α-cristobalite SiO2(101) with 4.9 single silanols per nm², band of the Si-O stretch of OH bonded to Si (mixed with the bend of OH bonded to Si; motion of the slab's own bonds; the higher in wavenumber of 2 such; 5 modes per cell) at the reacting site after the step O-MoOCl3* + H → O-MoOCl2* + HCl (earlier: MoOCl4 binds at O-H and loses Cl as HCl), 1.6 nm² cell
functional: rev-vdW-DF2
remark: such values missed their lab check in r2SCAN+rVV10; the product may have lower forms
harmonic wavenumber (intensity-weighted mean): 945 cm-1